GGA-PBEsol predicts that the (11-20) ZnSnCTe surface (R3m) (7.6 Å film) has a mean distance to the nearest neighbour of 2.169 Å, a distance between the film's outermost nuclei of 6.926 Å and a shortest distance between two atoms of 1.946 Å.